DFT results

Q: What does DFT (r2SCAN) give for Sr₂CuAu₂ (space group #71)?
A: The width of hyperbolic range is 0.00 eV and the mean interband ε2 from 800 to 2500 nm is 27.

Task: estimate the DFT (r2SCAN) result for Dy₃Tl₅ (space group #63).
Answer: width of hyperbolic range 0.00 eV and mean interband ε2 from 800 to 2500 nm 45

Task: estimate the DFT (r2SCAN) result for ZrOs₂ (space group #194).
Answer: width of hyperbolic range 0.00 eV and mean interband ε2 from 800 to 2500 nm 66

Task: estimate the DFT (r2SCAN) result for Y₄TeSeS₂ (space group #10).
Answer: width of hyperbolic range 0.75 eV and mean interband ε2 from 800 to 2500 nm 24

Q: What does DFT (r2SCAN) give for Sr₂Au₆Sn₃ (space group #189)?
A: The width of hyperbolic range is 0.00 eV and the mean interband ε2 from 800 to 2500 nm is 39.

Q: What does r2SCAN+rVV10 give for Au₂InTe₄ (space group #141)?
A: The width of hyperbolic range is 0.36 eV and the mean interband ε2 from 800 to 2500 nm is 5.3.

Task: estimate the DFT (r2SCAN) result for ZrTi₄Zn (space group #123).
Answer: width of hyperbolic range 0.00 eV and mean interband ε2 from 800 to 2500 nm 42

Task: estimate the DFT (r2SCAN) result for Sc₄PdZn₂Al (space group #166).
Answer: width of hyperbolic range 0.00 eV and mean interband ε2 from 800 to 2500 nm 27

Task: estimate the DFT (r2SCAN) result for Sc₅Au₄Zn (space group #123).
Answer: width of hyperbolic range 0.00 eV and mean interband ε2 from 800 to 2500 nm 24

Task: estimate the r2SCAN+rVV10 result for ReOF3 (space group P42/mnm).
Answer: width of hyperbolic range 1.05 eV and mean interband ε2 from 800 to 2500 nm 2.5

Task: estimate the DFT (r2SCAN) result for Sr₃Zn₄Al₂ (space group #12).
Answer: width of hyperbolic range 0.00 eV and mean interband ε2 from 800 to 2500 nm 35

Q: What does DFT (r2SCAN) give for Y₂RhIr (space group #123)?
A: The width of hyperbolic range is 0.00 eV and the mean interband ε2 from 800 to 2500 nm is 49.

Task: estimate the DFT (r2SCAN) result for Zr₆RhP₂ (space group #189).
Answer: width of hyperbolic range 0.00 eV and mean interband ε2 from 800 to 2500 nm 40

Task: estimate the DFT (r2SCAN) result for Ca₂Ag₄Al₃ (space group #64).
Answer: width of hyperbolic range 0.00 eV and mean interband ε2 from 800 to 2500 nm 53

Q: What does DFT (r2SCAN) give for Ti₂PdPtZn₄ (space group #115)?
A: The width of hyperbolic range is 0.00 eV and the mean interband ε2 from 800 to 2500 nm is 30.

Q: What does DFT (r2SCAN) give for CaMg₅ (space group #65)?
A: The width of hyperbolic range is 0.00 eV and the mean interband ε2 from 800 to 2500 nm is 42.

Q: What does DFT (r2SCAN) give for IrPd3Al4 (space group P4/mmm)?
A: The width of hyperbolic range is 0.00 eV and the mean interband ε2 from 800 to 2500 nm is 20.

Q: What does DFT (r2SCAN) give for SrLaIn2 (space group P4/mmm)?
A: The width of hyperbolic range is 0.00 eV and the mean interband ε2 from 800 to 2500 nm is 22.

Task: estimate the DFT (r2SCAN) result for BaPt₂SnAs (space group #11).
Answer: width of hyperbolic range 0.00 eV and mean interband ε2 from 800 to 2500 nm 30

Q: What does DFT (r2SCAN) give for La₄Pt₃ (space group #167)?
A: The width of hyperbolic range is 0.00 eV and the mean interband ε2 from 800 to 2500 nm is 41.

Task: estimate the r2SCAN+rVV10 result for AuSn₂Bi (space group #63).
Answer: width of hyperbolic range 0.00 eV and mean interband ε2 from 800 to 2500 nm 57

Q: What does DFT (r2SCAN) give for LaZnAl (space group #46)?
A: The width of hyperbolic range is 0.00 eV and the mean interband ε2 from 800 to 2500 nm is 42.

Q: What does DFT (r2SCAN) give for Pd₂Au₄Bi₃ (space group #12)?
A: The width of hyperbolic range is 0.00 eV and the mean interband ε2 from 800 to 2500 nm is 39.

Q: What does DFT (r2SCAN) give for Mg₃Sn₄ (space group #166)?
A: The width of hyperbolic range is 0.00 eV and the mean interband ε2 from 800 to 2500 nm is 19.

Q: What does DFT (r2SCAN) give for CmSi₂ (space group #141)?
A: The width of hyperbolic range is 0.00 eV and the mean interband ε2 from 800 to 2500 nm is 54.

Task: estimate the DFT (r2SCAN) result for La2Pd4Au2Ge (space group I4/mmm).
Answer: width of hyperbolic range 0.00 eV and mean interband ε2 from 800 to 2500 nm 34

Task: estimate the DFT (r2SCAN) result for La₂Pt₂Zn₃ (space group #12).
Answer: width of hyperbolic range 0.00 eV and mean interband ε2 from 800 to 2500 nm 35

Task: estimate the DFT (r2SCAN) result for Ca3Pd3Tl2Pb (space group Amm2).
Answer: width of hyperbolic range 0.00 eV and mean interband ε2 from 800 to 2500 nm 41

Task: estimate the r2SCAN+rVV10 result for La8Sb3Te4Se (space group R-3m).
Answer: width of hyperbolic range 0.00 eV and mean interband ε2 from 800 to 2500 nm 2.8

Q: What does r2SCAN+rVV10 give for Ca4Rh2CuZn (space group P-6m2)?
A: The width of hyperbolic range is 0.00 eV and the mean interband ε2 from 800 to 2500 nm is 23.

Task: estimate the DFT (r2SCAN) result for LaNi₂Al₉ (space group #141).
Answer: width of hyperbolic range 0.00 eV and mean interband ε2 from 800 to 2500 nm 66

Task: estimate the DFT (r2SCAN) result for Sr2CaAl2Ge2 (space group Immm).
Answer: width of hyperbolic range 0.47 eV and mean interband ε2 from 800 to 2500 nm 7.5